Calculated properties

a learned potential (on structures that it relaxed and DFT didn't) run on MgRuP [Pnma], ion: Mg, by: vacancy, directions: 1 finished: activation energy for magnesium migration by the vacancy mechanism along the most favourable path, from a machine-learned interatomic potential = 0.77 eV
a learned potential (on structures that it relaxed and DFT didn't) run on tetragonal silver magnesium oxide (Ag₂MgO₄) [#88], ion: Mg, by: vacancy, directions: 1 finished: activation energy for magnesium migration by the vacancy mechanism along the most favourable path, from a machine-learned interatomic potential = 1.57 eV